DFT results

adsorbed CH₃NCH₂O on Cu(111)
functional: rev-vdW-DF2
shortest N-Cu distance (adsorbate N, surface Cu): 1.99 Å
shortest O-Cu distance (adsorbate O, surface Cu): 1.96 Å
largest C-H bond length inside the adsorbate: 1.11 Å
intramolecular C–N bond length of the adsorbed species: 1.47 Å
intramolecular C–O bond length of the adsorbed species: 1.40 Å